r²SCAN gives the Pd-Zn-Al compound Pd5ZnAl4 (No. 123) a ΔH_f of -0.8 eV atom⁻¹.
r²SCAN+rVV10 shifted to the HSE06 gap gives C10H10CuN2O4 (No. 2) a long-wavelength index of refraction of 1.65, an electronic contribution to the dielectric constant of 2.72, a refractive index n (λ = 589 nm) of 1.67, a Δn (long-wavelength limit) of 0.268, a Δn at 589 nm of 0.283 and an Abbe number of 37.